Computed values

compound	space group	system	theory	calculated band gap [eV]
tetragonal GaAgBaGe2	#119	(100) facet, 9.2 Å film	GGA-PBEsol	0.0
hexagonal Ba3Na3AsSb2	#189	(10-10) facet, 7.2 Å film	GGA-PBEsol	0.3
Sr2NH	R-3m	-	HISS	3.1
hexagonal Sn3Rh2	#194	(11-20) facet, 8.3 Å film	HSE12s	0.0